Q: What does B3LYP-D4/C-PCM with 12 explicit outer waters give for aqueous [CdCl(OH)(H2O)4] (octahedral, singlet)?
A: The Cd–Cl bond length (avg.) is 2.566 Å, the mean Cd–OH bond distance is 2.252 Å, the Cd–water bond distance (avg.) is 2.421 Å, the number of H-bonds donated by the solute to the outer waters is 9 and the number of hydrogen bonds donated to the solute by outer-shell water molecules is 6.